Computed values

Mo3WTe8 in Imm2, +1.5% biaxial strain in the (010) plane
functional: r²SCANh
calculated Eg (direct): 1.319 eV

BaCuSb in P63/mmc, +1.5% biaxial strain in the (10-10) plane
functional: PBEsol
atomic volume: 28.6 Å^3/atom

Ba2SrAl2SnO9 in P-3m1
functional: optB88-vdW
remark: doubtful: it includes the strain energy of another functional's geometry
heat of formation: -2.81 eV atom⁻¹

Y2In4O9 in Cm, +2% biaxial strain in the (001) plane
functional: HSE06
calculated bandgap: 2.82 eV

AlZr4In5 in P4/mmm
functional: PBEsol
calculated bandgap: 0.00 eV

potassium cyanide (KCN) in Cc, at 0.5 GPa
functional: HSE06+BSE
lowest direct exciton binding energy: 2.986 eV
excitation energy of the lowest-lying bright excitonic state: 4.012 eV
n at 589 nm including e–h interaction: 1.586
expt.: KCN (cubic, Fm-3m) at ambient pressure: refractive index 1.41 (at 589 nm)

Co2ZrSi2 in I4/mmm
functional: HSEsol
near-Fermi-level density of states (DOS, window half-width ≈ 0.2 eV): 0.293 states/eV per atom

Zn3CdHgSeTe4 in Pm
functional: HSE06
calculated bandgap: 0.80 eV

CaYPd2As2 in P-3m1
functional: TM
near-Fermi-level density of states (DOS, window half-width ≈ 0.2 eV): 0.357 states/eV per atom

Cr4AgZnSe8 in F-43m
functional: r2SCAN
net magnetic moment μ: 0.81 μB/atom

VNbO5 in P4/nmm
functional: r²SCAN+D3(BJ)
atomic volume: 13.1 Å^3/atom

ZrPd8 in I4/mmm
functional: PBEsol
near-Fermi-level density of states (DOS, window half-width ≈ 0.2 eV): 0.934 states/eV per atom
modulus of rigidity (Hill average): 68.86 GPa
aggregate Young's modulus Y (VRH): 185.1 GPa
elastic stiffness c11: 313.8 GPa
elastic stiffness c12: 110.5 GPa
elastic stiffness c13: 170.9 GPa

FeCo4Ni in P6/mmm
functional: PBEsol
elastic stiffness c11: 398.2 GPa
elastic stiffness c12: 172.8 GPa
elastic stiffness c13: 116.5 GPa
elastic stiffness c33: 431.1 GPa
elastic stiffness c44: 47.64 GPa
Poisson's ratio (Hill): 0.331

Co3NiAl4 in P3m1
functional: rVV10
atomic volume: 13.0 Å^3/atom

YRu2Hg3 in P6/mmm, on the lattice of YRu2Zn3
functional: r2SCAN
elastic stiffness c13: 259.1 GPa
elastic stiffness c33: 599.2 GPa
elastic stiffness c44: 115.8 GPa
largest local magnetic moment (spin contribution): 0.773 μB
Poisson's ratio (Hill): 0.375
longitudinal acoustic velocity (polycrystalline average): 5.518 km/s

SrMg2NiF8 in P2/m, spins parallel
functional: HSE06
calculated bandgap: 6.37 eV

C10H2CuF12O4 in P-1, at 4 GPa
functional: optPBE-vdW
softest optical mode frequency at q = 0 (negative if unstable): 48.81 cm⁻¹

germanium(II) sulfide (GeS) in Amm2, on the lattice of SnS
functional: r²SCAN+rVV10
strong-absorption onset (α = 10 μm⁻¹): 1.631 eV
R(589 nm): 34.81 %
n at 589 nm: 3.669
k (589 nm): 0.845
n at 193 nm: 1.335
k (193 nm): 2.099
expt.: unstrained GeS (Pnma): refractive index 3.48 (at 589 nm)

RuPt2AgAu4 in R-3m
functional: MACE-MPA-0 (machine-learned potential)
softest optical mode frequency at q = 0 (negative if unstable): 47.53 cm⁻¹

Mg4SiGeO8 in F-43m, +1.5% biaxial strain in the (001) plane
functional: r2SCAN
calculated Eg (direct): 4.605 eV

CsInTlBi in R3m, on the lattice of CsLiTlBi
functional: r2SCAN
mean nearest-neighbor separation: 3.212 Å
average distance from the In site to its 6 nearest neighbors: 3.083 Å

Ru3ZnSi2 in P4/mmm, at 12 GPa
functional: r2SCAN
dilatation ΔV/V: -4.370 %

MgYPd in P63/mmc
functional: LDA (VWN)
remark: doubtful: it includes the strain energy of another functional's geometry
relative energy vs. the P-62m polymorph: 87.88 meV per atom

LiCd2InSe4 in I-42m
functional: PBEsol
calculated Eg (direct): 1.114 eV